intermetallic AgCo$_{2}$Sn in F-43m
functional: SCAN
V/N: 15 A^3/atom